At the r2SCAN level, ZrMo [Pm-3m, #221] shows a mean atomic volume of 18.5 Å³ per atom.